Relaxed structures from a DFT study of the gas-phase abstraction Ti(N(CH3)2)3Cp + CH3 → Ti(CH3NCH2)(N(CH3)2)2Cp + CH4

They can include metastable forms and fragments. Learned potentials proposed many of the starting structures.

The reactants' complex (12 C, 26 H, 3 N and 1 Ti atoms, doublet), relaxed in ωB97X-D3(BJ):
42
pbc="F F F"
Ti 0.35 -0.196 -0.026
C -0.478 0.353 2.915
H -1.467 0.733 3.239
H -0.502 -0.737 3.013
H 0.267 0.744 3.638
N -0.172 0.775 1.562
C -0.205 2.231 1.511
H -1.218 2.62 1.736
H 0.483 2.669 2.262
H 0.098 2.6 0.523
C -1.852 1.099 -1.347
H -1.725 1.705 -2.267
H -2.922 0.819 -1.276
H -1.623 1.742 -0.489
N -1.001 -0.079 -1.373
C -1.353 -0.915 -2.499
H -0.658 -1.754 -2.621
H -1.335 -0.334 -3.442
H -2.378 -1.328 -2.399
C 2.711 1.503 0.034
H 2.555 1.255 1.096
H 3.663 1.033 -0.29
H 2.848 2.6 -0.037
N 1.583 1.066 -0.762
C 1.765 1.356 -2.166
H 2.632 0.811 -2.596
H 1.951 2.436 -2.33
H 0.869 1.07 -2.733
C 0.181 -2.294 1.151
H -0.603 -2.452 1.889
C 0.066 -2.586 -0.224
H -0.821 -2.989 -0.709
C 1.278 -2.214 -0.855
H 1.5 -2.275 -1.921
C 2.154 -1.712 0.141
H 3.159 -1.328 -0.028
C 1.474 -1.752 1.38
H 1.865 -1.403 2.335
C -3.284 -1.219 0.995
H -4.027 -1.486 1.749
H -2.566 -0.416 1.175
H -3.26 -1.748 0.041
